Computed values

According to r2SCAN, Ba3Cr5O15Sr3 (P1, triclinic) has a largest single-site spin moment (m_max) of 2.770 μB.
According to PBEsol+DMFT, AlO3Ti (R-3, rhombohedral) has a calculated electronic band gap of 0.00 eV.
According to rVV10, Ta3PdAu2 (P4/mmm) (remark: doubtful: it includes the strain energy of another functional's geometry) has a ΔHf of -0.05 eV/atom.
At the PBEsol level, MnPtCoSn (F-43m) shows a ΔHf of -0.17 eV/atom.